Simulation summary

At the RPBE-D3//r²SCAN+rVV10 level, benzene adsorbed on amorphous SiO2 with 4.1 F per nm² (coverage 0.69 per nm², intact) (remark: not checked against measurements; one small patch, and a learned potential made the glass; the surface is metastable, as it has a lower form) shows a binding energy to the surface (negative if bound) of -0.48 eV.